| compound | symmetry | case | method | result |
|---|---|---|---|---|
| monoclinic MnNiP2S6 | C2 | -1.2% biaxial strain in the (001) plane | rev-vdW-DF2 | unit cell dimension a 5.813 Å; cell parameter along the b axis 10.08 Å; lattice constant c 6.639 Å; calculated density 3.281 g/cm3; mean nearest-neighbour (NN) spacing 2.127 Å; shortest S–neighbor distance in the first coordination shell 2.038 Å |
| KP2BiSe6 | P21 | - | PBE | unit cell dimension a 7.064 Å; cell parameter along the b axis 7.817 Å; lattice constant c 10.57 Å; calculated density 4.464 g/cm3; mean nearest-neighbour (NN) spacing 2.392 Å; β angle of the conventional unit cell 92.39 ° |